(11-20)-oriented TiNbMo2N4 surface [P-6m2], film 4.3 angstroms in thickness / HSE / density of states within about 0.2 eV of the Fermi level: 0.441 states/eV per atom
(11-20)-oriented V4InC2Sb surface [P-6m2], film 4.6 angstroms in thickness / r²SCAN / density of states within about 0.2 eV of the Fermi level: 0.615 states/eV per atom
AlB2-type HfB2 [P6/mmm], (11-20) surface, 9.4 Å film / r²SCAN / density of states within about 0.2 eV of the Fermi level: 0.434 states/eV per atom
(001)-oriented AuSnSb surface [P2_13], film 10.0 angstroms in thickness / GGA-PBEsol / density of states within about 0.2 eV of the Fermi level: 0.341 states/eV per atom